Computed values

We ran GFN1-xTB (tight binding) on Mo3S3Se2Te (Cm) (remark: doubtful: it relaxed to a cell whose proportions differ from the given one's by over 8%) and found that its electron band mass is 1.22 m_e. When orthorhombic SrYAgS3 (Cmcm) is calculated with PET-OMat-S (machine-learned potential) (remark: without LO-TO splitting), the highest Γ-point phonon frequency is 285 cm^-1. We ran DFT-PBEsol on HfRh3B (Pm-3m) and found that its lowest Γ-point phonon frequency excluding acoustic modes (imaginary reported as negative) is 107.5 cm^-1. When orthorhombic SrSn4Se2S3 (Imm2) is calculated with PET-OMAD-S (machine-learned potential), the formation energy is -0.78 eV per atom. We ran DFT (LDA) on monoclinic ordered Sr0.5Ca0.5O2 (C2) (remark: without LO-TO splitting) and found that its highest Γ-point phonon frequency is 896 cm^-1. When L21 TaNi2Al is calculated with DFT-PBEsol, the DOS near E_F (about ±0.2 eV) is 0.580 states/eV per atom and the average band velocity magnitude at E_F is 3.644 10⁵ m/s. We ran DFT-PBEsol on triclinic In2AlGaSe6 (P1) and found that its calculated E_g (direct) is 0.940 eV. When trigonal Ti2N (P-3m1) is calculated with DFT-HSE06, the DOS near E_F (about ±0.2 eV) is 0.701 states/eV per atom and the average band velocity magnitude at E_F is 3.084 10⁵ m/s. We ran DFT-PBEsol on cubic YRhSe (F-43m) and found that its lowest Γ-point phonon frequency excluding acoustic modes (imaginary reported as negative) is 130.5 cm^-1. When monoclinic CrMoAu10 (C2/m) is calculated with DFT-r2SCAN, the DOS near E_F (about ±0.4 eV) is 0.464 states/eV per atom, the spin polarisation near the Fermi level is 12.80 %, the highest Γ-point phonon frequency of the simulation cell is 174.7 cm^-1, the largest local spin magnetic moment μ_spin is 3.975 μ_B and the ΔH_mix relative to CrAu5 (C2/m) and MoAu5 (C2/m) is 5.941 meV per atom. When orthorhombic CaSnO3 is calculated with DFT-r2SCAN, the lowest Γ-point phonon frequency excluding acoustic modes (imaginary reported as negative) is 102.5 cm^-1, the orientationally averaged electronic relative permittivity ε_r,∞ is 3.935 and the orientationally averaged refractive index in the long-wavelength limit is 1.984. We ran DFT (LDA) on orthorhombic AuMg3Zn2 (Amm2) and found that its bulk elastic modulus is 83 GPa. When monoclinic CuHgGaTe3 (Cm) is calculated with DFT-PBEsol, the formation energy is -0.19 eV per atom. When tetragonal Sn2PbSi5 (P-42m) is calculated with DFT-PBEsol, the bulk elastic modulus is 64 GPa. We ran rVV10 on monoclinic ordered BCl1.5I1.5 (Pm) and found that its bulk elastic modulus is 9 GPa. We ran MACE-MPA-0 (machine-learned potential) on Ca2PdSn3 (Cm) and found that its G_H is 17.80 GPa, its isotropic Young's modulus in the Voigt–Reuss–Hill (VRH) scheme is 47.48 GPa, its Poisson's ratio (Hill) is 0.334, its longitudinal wave velocity of the polycrystalline aggregate is 3.510 km s⁻¹, its transverse sound velocity v_t of the polycrystalline aggregate is 1.752 km s⁻¹ and its θ_D from the mean sound velocity is 197.8 K. When cubic MnRuNiAl (F-43m) is calculated with DFT-HSE06, the net spin moment is 1.13 μB per atom. We ran DFT-r2SCAN on monoclinic Mg2CoZn2Cu (C2/m) and found that its DOS near E_F (about ±0.2 eV) is 0.406 states/eV per atom. We ran DFT-HSE06 on B2 RuSi (-1.2% uniaxial strain along [111]) and found that its DOS near E_F (about ±0.2 eV) is 0.126 states/eV per atom, its total energy per atom referenced to zero strain is 1.351 meV per atom and its uniaxial tensile stress (negative in compression) is -3.038 GPa. When monoclinic BaSrPb4Te6 (C2/m) is calculated with DFT-HSE06, the calculated bandgap is 1.82 eV. We ran EAM (force field) on orthorhombic CoPt2 (Immm) (remark: without LO-TO splitting) and found that its highest Γ-point phonon frequency is 216 cm^-1. When scheelite SrWO4 (-1.6% uniaxial strain along [110]) is calculated with SCAN0, the calculated E_g (direct) is 7.088 eV. When AcAgOSe (P4/nmm) (+1.5% biaxial strain in the (110) plane, other dimensions held) is calculated with DFT-r2SCAN (remark: without LO-TO splitting), the highest Γ-point phonon frequency is 418 cm^-1. When monoclinic Zn4Al (C2/m) is calculated with DFT-PBEsol, the V/N is 14.7 Å3/atom.